With HSE06, we obtain for a neutral Ge antisite on the Ni site in Ni2HfGe2 (space group I4/mmm) (25 atoms per supercell, pure elements as reference) (remark: doubtful: it includes the strain energy of another functional's geometry) a defect formation enthalpy ΔHf of 2.05 eV.